At the PBEsol level, orthorhombic Sn2Cu3Au3 in Pmmm, orthorhombic (remark: without LO-TO splitting) shows a highest-frequency Γ mode without LO–TO splitting of 168 cm⁻¹.
According to PBEsol, trigonal Sn4Pd3Co in P-3m1, trigonal (remark: doubtful) has a transverse wave speed cT in a polycrystalline solid of 2.189 km s⁻¹ and a Debye temperature ΘD from the average sound velocity of 274.9 K.
At the PBEsol level, Sn3InN2 in P63/mmc (at 16 GPa) shows a density of states within about 0.4 eV of the Fermi energy of 0.257 states/eV per atom.
According to MACE-MPA-0 (machine-learned potential), rhombohedral MnBaS2O8 in R-3, rhombohedral has an isotropic shear modulus μ (Hill approximation) of 28.41 GPa, a VRH Young's modulus of 71.47 GPa, a C11 of 95.17 GPa, a C12 of 31.57 GPa, a C13 of 33.06 GPa and a C33 of 64.07 GPa.
According to PBEsol, trigonal GeSi2 in P-3m1, trigonal (remark: doubtful: the gap is so narrow that the bands may be crossed or inverted) has a calculated Eg (direct) of 0.450 eV.
At the PBEsol level, rhombohedral Zn7Ti in R-3m, rhombohedral (keeping the MnZn7 lattice) shows an average nearest-neighbor distance of 2.672 Å and an average distance from the Ti site to its 12 nearest neighbors of 2.673 Å.
At the MACE-MPA-0 (machine-learned potential) level, tetragonal ZrBa2GeO6 in P4/mmm, tetragonal (P4/mmm atomic arrangement with 33% mixed pairs) shows an atomic volume of 14.1 Å³ per atom.
At the LDA level, tetragonal Cd2GeSiN4 in I-42m, tetragonal (under biaxial strain of -1.5% in the (001) plane) shows a calculated Eg (direct) of 0.774 eV.
At the WC level, tetragonal AlCo4Ti5 in P4/mmm, tetragonal (under biaxial strain of -2% in the (110) plane) (remark: doubtful) shows a density of states within about 0.2 eV of the Fermi energy of 1.044 states/eV per atom and an electron spin polarization in an energy window around EF of 6.77 %.
According to HSE06+D3(BJ), triclinic C6H10INO2 in P-1, triclinic has a calculated Eg (direct) of 5.021 eV and a directional harmonic mean hole mass ⟨1/mh*⟩⁻¹ of 3.344 mₑ.
At the HSE06 level, cubic AlNiFeTi in F-43m, cubic (remark: doubtful: it includes the strain energy of another functional's geometry) shows a formation energy of -0.41 eV per atom.
According to HSE06, tetragonal SnRuLa in P4/nmm, tetragonal has a bulk modulus B of 72 GPa.